| Formula | Case | Theory | Remark | Result |
|---|---|---|---|---|
| perovskite SmAlO3 | stress-free, space group Pnma | r²SCAN+rVV10 | not checked against measurements | average Sm–ligand bond length 2.493 Å; length of the shortest bond to any samarium atom 2.329 Å; effective coordination number (ECN) of samarium 8.8; Δr_max(Sm) from the ideal site 0.14 Å; average Al–ligand bond length 1.893 Å; length of the shortest bond to any aluminum atom 1.890 Å |
| ilmenite-type SmScO3 | stress-free, space group R-3 | r²SCAN+rVV10 | not checked against measurements; the ilmenite-type cell's phonons weren't tested | average Sm–ligand bond length 2.334 Å; effective coordination number (ECN) of samarium 5.7; average Sc–ligand bond length 2.128 Å; effective coordination number (ECN) of scandium 5.9 |